Calculated properties

Q: What does LAK on r2SCAN geometries give for GaAlAs2 (space group P-4m2) in which Zn replaces 6.25% of the Al atoms (6.8×10²⁰ cm⁻³) (chemically ordered alloy, periodic neutral impurities, r2SCAN lattice of the undoped host, spin-orbit coupling neglected) (remark: not checked against measurements)?
A: The band velocity relative to the undoped band's (corrected for the array's band folding, at the Fermi surface) is 0.98, the spectral weight kept by the unfolded band (at the Fermi surface) is 91 %, the share of the band on Zn (at the Fermi surface) is 3.2 % and the share of the band on the replaced atom before doping (at the Fermi surface) is 0.5 %.

Task: estimate the rev-vdW-DF2 result for adsorbed CH3CH2I on Rh(111) with preadsorbed CH2CHCH2 at 3.0 per nm² (lateral cell area: 1.01 nm²).
Answer: shortest bond from adsorbate I to surface Rh 2.66 Å, C-H bond length within the adsorbate 1.10 Å, C-C bond length within the adsorbate 1.50 Å and C-I bond length within the adsorbate 2.32 Å

Task: estimate the GGA-PBEsol result for the band of the antisymmetric Ge-H stretch of GeH3 bonded to Si (one mode per cell) at the reacting site after the step GeH4(g) → GeH3* + H* (at the two atoms of one dimer (bare Si and bare Si)) on 2×1 reconstruction of clean Si0.75Ge0.25(001) (A_cell = 2.4 nm²) (remark: not checked against measurements; the product may have lower forms).
Answer: infrared intensity (per cell, field normal to the surface) 0.1 km/mol

Task: estimate the spin-polarized r2SCAN+rVV10 on geometries relaxed without spin result for a shorted metal-ferroelectric-metal structure of Pca2_1 ZrO2(001) with Ti-terminated TiN(111) as top and bottom electrodes (10 cation layers thick, TiN (NaCl structure) strained to the film's in-plane lattice, single-domain state, abrupt interfaces, polarization zero at cubic fluorite) (remark: the same calculation in r2SCAN+rVV10 missed its lab check; a band edge is near the Fermi level in r2SCAN+rVV10, so carriers may spill into the film; electrons in the film probably pin an interface's barrier; includes any change in the interface's bonding).
Answer: change in the electron barrier on polarization switching (pointing away from the electrode minus toward it) 0.66 eV

Task: estimate the r2SCAN on HSE06 geometries result for a nearest-neighbor Sr_Zr–Ge_Zr pair in monoclinic zirconium dioxide (charge -1, spin 1/2, about C1 symmetry, nucleus: Zr with 7 O at 2.07 to 2.21 Å, 2.16 Å from the atom with the most spin) (remark: this charge is never the stable one).
Answer: net spin on the atom (in its Voronoi cell) -0.006 electrons

Q: What does GGA-PBEsol give for Co-substituted ZnO in the layered hexagonal phase, kept flat, with Co at 16.7% cation-site occupancy (stress-free, Zn40Co8O48 SQS supercell, one configuration) (remark: the same calculation in HSE06 missed its lab check; a structure has almost no gap, so the k-mesh may be too coarse)?
A: The calculated band gap (counting any defect levels) is 0.00 eV.

Q: What does r²SCAN give for a Ga atom (bonded to 5 O; 3.77 Å from the defect) at an O vacancy holding two H (charge +2; as one H on metal and a hydroxyl; the missing O was bonded to 1 In and 2 Ga; nearest metals Ga at 1.8 Å, Ga at 1.9 Å, In at 2.3 Å, Ga at 3.1 Å and Ga at 3.3 Å) in amorphous oxide of In and Ga in the atomic ratio 1:5 (remark: not checked against measurements; a learned potential made the glass; without the cell's charged background, about 0.2 eV higher per unit of positive charge; with the core hole its sign may differ)?
A: The initial-state Ga 1s binding-energy shift (relative to its element's mean in the defect-free film) is 0.27 eV and the initial-state Ga 1s binding-energy shift (relative to the same atom without the defect) is 0.02 eV.

Task: estimate the r²SCAN result for an extra Sn atom in phosphosilicate glass with one P to eight Si (charge +3, Fermi level at mid-gap, mean over cells' lowest sites) (remark: not checked against measurements; the glass is a bond-switching model; charge or spin leaves the guest in some cells).
Answer: solution energy (against bulk Sn) 6.42 eV and solution energy (against a free Sn atom) 3.29 eV

Q: What does r2SCAN+rVV10 give for a wurtzite Zn0.67Mg0.33O(0001) thin-film capacitor with its top and bottom Au(111) electrodes shorted together (N = 8 cation planes, zigzag-chain ordering of the minority cation, face-centred cubic Au strained to the film, sharp interfaces, monodomain, P-tail interface) (remark: not checked against measurements; an electrode reconstructed)?
A: The areal density of contacts from the film's Mg to the electrode's Au is 7.3 per nm², the shortest length of contacts from the film's Mg to the electrode's Au is 3.22 Å and the mean length of contacts from the film's Mg to the electrode's Au is 3.23 Å.

Q: What does HSE give for C on N's site next to O on N's site in BN (F-43m) (charge +1, spin 1/2, about C1 symmetry, nucleus: B with 1 C at 1.53 Å, 2 N at 1.53 to 1.54 Å and 1 O at 1.67 Å, 1.53 Å from the atom with the most spin) (remark: in a test radical the isotropic part was over 25% off the all-electron value)?
A: The principal ¹¹B hyperfine value (smallest in size) is -11.7 MHz, the principal ¹¹B hyperfine value (middle in size) is -16.8 MHz, the principal ¹¹B hyperfine value (largest in size) is -18.0 MHz and the core-polarization part of the isotropic ¹¹B hyperfine coupling is 0.66 MHz.

Q: What does rev-vdW-DF2 give for an ordered monolayer of the thiol C12H23F3S (R-SH → RS* + ½ H2, R = 12,12,12-trifluorododecyl) on bare Ta(110) (3.72 molecules per nm², 2 per cell) (remark: this kind of calculation missed its lab check)?
A: The monolayer thickness (from the uncoated surface's top atom to the molecules', not counting H) is 13.8 Å.

Q: What does r2SCAN+rVV10 on r2SCAN geometries give for a single Ag interstitial in amorphous SiOₓ, x = 1.5 (charge state 0, averaged over the lowest-energy site in each cell) (remark: not checked against measurements; the glass is a bond-switching model; charge or spin leaves the guest in some cells)?
A: The solution energy (against bulk Ag) is 2.17 eV and the solution energy (against a free Ag atom) is -1.00 eV.